First-principles data

According to HSE06 hybrid DFT, the (1 0 0) surface plane of Cu$_2$GeS$_2$Te (Imm2) (7.8 Å film) has a CBM depth below vacuum of 4.44 eV.
At the HSE06@PBE level, a (001) film of potassium mercury selenide (KHgSe) (about 7 Å thick (on the ordered crystal's own axes), with Cs for the outermost K) shows a CBM depth below vacuum of 1.15 eV.
According to GGA-PBEsol, the (0 1 0) surface plane of Cd$_5$S$_3$SeTe (Imm2) (8.5 Å film) has a CBM depth below vacuum of 4.29 eV.
At the HSE12s level, the (10-10) surface plane of rhombohedral N$_3$Na (8.4 Å film) shows a CBM depth below vacuum of 2.08 eV.